With DFT-r2SCAN, we obtain for a neutral Pd antisite on the In site (next to 5 In and 6 Pd) in PdIn [C2/m] (30-atom cell) an average displacement of first-nearest-neighbor atoms away from the defect site of -0.037 angstrom and a largest displacement magnitude among host-lattice atoms of 0.183 angstrom.